DFT results

Within PET-OMat-S (machine-learned potential), a (110) slab of PtSn$_4$ in #68 (d$_{slab}$ = 11.2 Å) is found to have a specific surface energy of 0.5 J/m^2. Within SevenNet-0 (machine-learned potential), a (110) slab of RuCoGaAl in #99 (d$_{slab}$ = 4.2 Å) is found to have a specific surface energy of 1.8 J/m^2. The (001) surface of NiFe in Pmma (8.6 Å film) was studied in r2SCAN, where its specific surface energy equals 2.1 J/m^2. Within PBE+D3, a (11$\bar{2}$0) slab of BAlP$_2$ in #160 (d$_{slab}$ = 8.8 Å) (remark: doubtful: it includes the strain energy of another functional's geometry) is found to have a specific surface energy of 0.9 J/m^2. Within MACE-MPA-0 (machine-learned potential), a (100) slab of GaScO$_3$ in #12 (d$_{slab}$ = 19.0 Å) is found to have a specific surface energy of 0.5 J/m^2. Within PET-OMat-S (machine-learned potential), a (010) slab of BiSb$_3$Se$_2$Te$_4$ in #8 (d$_{slab}$ = 4.2 Å) is found to have a specific surface energy of 0.1 J/m^2. A (110) slab of RhCoAl$_2$ in #123 (d$_{slab}$ = 4.2 Å) was studied in PET-OMat-S (machine-learned potential), where its specific surface energy equals 2.0 J/m^2. Within MACE-MPA-0 (machine-learned potential), the (100) surface of LaIrNiAs2 in P4/nmm (6.5 Å film) is found to have a specific surface energy of 0.9 J/m^2. A (001) slab of trirutile Li$_2$TiF$_6$ (d$_{slab}$ = 18.1 Å) was studied in PBE, where its specific surface energy equals 0.2 J/m^2. A (11$\bar{2}$0) slab of Al$_4$P$_3$As in #160 (d$_{slab}$ = 5.9 Å) was studied in PBE+D3 (remark: doubtful: it includes the strain energy of another functional's geometry), where its specific surface energy equals 1.1 J/m^2. A (001) slab of face-centered cubic Ag (d$_{slab}$ = 4.1 Å) was studied in CHGNet 0.3.0 (machine-learned potential), where its specific surface energy equals 0.6 J/m^2. Measurements on Ag (Fm-3m) find a mean surface energy of 1.14 J/m² (crystal-vapor). A (110) slab of zinc-blende InP in #216 (d$_{slab}$ = 16.9 Å) was studied in PBEsol+D3 (remark: doubtful: it includes the strain energy of another functional's geometry), where its specific surface energy equals 0.8 J/m^2. In experiments on it, the surface energy is 0.86 J/m² (single crystal, (110) face, indentation bend fracture). A (11$\bar{2}$0) slab of TiO$_2$ in #180 (d$_{slab}$ = 6.7 Å) was studied in r2SCAN+D3(BJ)-ATM (remark: doubtful: it includes the strain energy of another functional's geometry), where its specific surface energy equals 0.7 J/m^2. Measurements on TiO2 (rutile, P42/mnm) find a mean surface energy of 2.2 J/m² (calorimetry). Within PBE, the (110) surface of zinc-blende InAs in F-43m (8.8 Å film) is found to have a specific surface energy of 0.4 J/m^2. Experimentally, the (110) surface of InAs (F-43m) has a surface energy of 0.43 J/m² (single crystal, (110) face, indentation). Within PBEsol, a (100) slab of Si$_2$CGe in #31 (d$_{slab}$ = 6.9 Å) (remark: doubtful: it includes the strain energy of another functional's geometry) is found to have a specific surface energy of 1.3 J/m^2. Within PBE, a (001) slab of BaSi in #63 (d$_{slab}$ = 4.1 Å) (remark: doubtful: it includes the strain energy of another functional's geometry) is found to have a specific surface energy of 0.5 J/m^2. Within PET-OMAD-S (machine-learned potential), a (111) slab of Rb$_2$SbCl$_6$ in #225 (d$_{slab}$ = 11.7 Å) is found to have a specific surface energy of 0.0 J/m^2. A (100) slab of rutile GeO$_2$ in #136 (d$_{slab}$ = 6.7 Å) was studied in LDA, where its specific surface energy equals 1.3 J/m^2. A (0001) slab of Pd$_3$Zn in #194 (d$_{slab}$ = 9.0 Å) was studied in PW91 (remark: doubtful: it includes the strain energy of another functional's geometry), where its specific surface energy equals 1.2 J/m^2. The (100) surface of SnSiO4 in P-421m (9.1 Å film) was studied in PBE, where its specific surface energy equals 0.7 J/m^2. A (001) slab of rock-salt CaO (d$_{slab}$ = 14.2 Å) was studied in PBEsol (remark: doubtful: it includes the strain energy of another functional's geometry), where its specific surface energy equals 0.7 J/m^2. When CaO (Fm-3m) is measured, the mean surface energy is 1.31 J/m² (heat of solution). Within SevenNet-0 (machine-learned potential), a (11$\bar{2}$0) slab of PtNiCuAl$_2$ in #156 (d$_{slab}$ = 6.1 Å) is found to have a specific surface energy of 1.3 J/m^2. Within r2SCAN, a (010) slab of In$_3$P$_2$As in #44 (d$_{slab}$ = 6.3 Å) is found to have a specific surface energy of 0.7 J/m^2. The (110) surface of Ta in Im-3m (13.9 Å film) was studied in PBEsol, where its specific surface energy equals 2.6 J/m^2. In experiments on Ta (Im-3m), the mean surface energy is 2.5 J/m² (solid-vapor, at the melting point). Within PET-OMat-S (machine-learned potential), the (010) surface of PtPdSi2 in Pmc21 (12.2 Å film) is found to have a specific surface energy of 1.8 J/m^2. A (010) slab of orthorhombic PtSi in #62 (d$_{slab}$ = 7.2 Å) was studied in optB88-vdW (remark: doubtful: it includes the strain energy of another functional's geometry), where its specific surface energy equals 1.6 J/m^2. Within PBEsol, a (010) slab of VWCo$_2$Si$_2$ in #26 (d$_{slab}$ = 6.8 Å) is found to have a specific surface energy of 3.2 J/m^2. Within PBEsol, a (001) slab of PdNiGe in #129 (d$_{slab}$ = 18.9 Å) (remark: doubtful: it includes the strain energy of another functional's geometry) is found to have a specific surface energy of 1.3 J/m^2. A (010) slab of In$_2$AlPSb$_2$ in #8 (d$_{slab}$ = 4.4 Å) was studied in PET-OMAD-S (machine-learned potential), where its specific surface energy equals 0.5 J/m^2. The (010) surface of PdCuSn2 in Pnnm (14.1 Å film) was studied in PBE, where its specific surface energy equals 0.8 J/m^2. A (001) slab of Sc$_2$AlN$_3$ in #71 (d$_{slab}$ = 4.6 Å) was studied in PBE (remark: doubtful: it includes the strain energy of another functional's geometry), where its specific surface energy equals 2.9 J/m^2. Within RPBE+D3, a (100) slab of Li$_3$PSe$_4$ in #121 (d$_{slab}$ = 14.9 Å) (remark: doubtful: it includes the strain energy of another functional's geometry) is found to have a specific surface energy of 0.5 J/m^2.